DFT results

According to RPA@r²SCAN, As₅P₃ (space group #1) (P1 order with 42% unlike pairs) has an energy relative to the P1 order with 75% unlike pairs of -5.943 meV/atom.

At the DFT (PBEsol) level, Cs₄Se₂TeS₃ (space group #1) (P1 order with 25% unlike pairs) (remark: doubtful: a label or description may not fit the structure that was computed) shows an energy relative to the P1 order with 75% unlike pairs of -0.002 meV/atom.